Compound & Case & Method & Remark & Result \\
\hline
free-standing (101) slab of polar orthorhombic (Pca21) Hf$_{0.5}$Zr$_{0.5}$O$_2$ with 8 cation layers & polar c axis, alternating Hf/Zr planes, 1 × (F⁻ added to the positive face, O → F on the negative face) per 37 Å² surface cell & r2SCAN+rVV10 & not checked against measurements & Δd_7,8/d$_{bulk}$ (cation layers counted from the positive-polarization face) -9.1 % \\
a free-standing (011) film of 12 cation layers cut from polar orthorhombic (Pca21) HfO2 & polar axis c, bare & r2SCAN+rVV10 & this method missed its lab check; it may have no barrier to the lower form; only metastable & Δd_7,8/d$_{bulk}$ (cation layers counted from the positive-polarization face) -1.5 %; Δd_8,9/d$_{bulk}$ (cation layers counted from the positive-polarization face) 4.1 %; Δd_9,10/d$_{bulk}$ (cation layers counted from the positive-polarization face) -4.9 %; Δd_10,11/d$_{bulk}$ (cation layers counted from the positive-polarization face) 10.7 %; Δd_11,12/d$_{bulk}$ (cation layers counted from the positive-polarization face) -16.6 % \\
free-standing (101) slab of polar orthorhombic (Pca21) ZrO$_2$ with 12 cation layers & polar c axis, 1 O²⁻ moved from the negative face to the positive face per 1×2 surface supercell of 74 Å² & r2SCAN+rVV10 & not checked against measurements & Δd_7,8/d$_{bulk}$ (cation layers counted from the positive-polarization face) -0.3 %; Δd_8,9/d$_{bulk}$ (cation layers counted from the positive-polarization face) 0.3 %; Δd_9,10/d$_{bulk}$ (cation layers counted from the positive-polarization face) -0.4 %; Δd_10,11/d$_{bulk}$ (cation layers counted from the positive-polarization face) 3.7 %; Δd_11,12/d$_{bulk}$ (cation layers counted from the positive-polarization face) -8.2 % \\